Simulation summary

Q: What does PBEsol+U give for CrO(OH) (space group R3m)?
A: The strongest infrared line is 1219 cm⁻¹, the strength of the strongest infrared line is 6933 km/mol per formula unit, the strength per volume of all the infrared lines is 331.90 km/mol per Å³, the share of the strongest infrared line in the strength of all is 61 % and the highest vibration at Γ, without the longitudinal shift is 1247 cm⁻¹.